Computed values

Task: estimate the PET-OMat-S (machine-learned potential) result for an atomically thin sheet of GeSe (biaxially strained in plane by +0.75%).
Answer: lowest optical phonon at the zone centre (negative if imaginary) 68.55 cm⁻¹

Task: estimate the GGA-PBEsol result for In2GaAlP4 (space group R3m) (P = 2 GPa).
Answer: lowest optical phonon at the zone centre (negative if imaginary) 43.65 cm⁻¹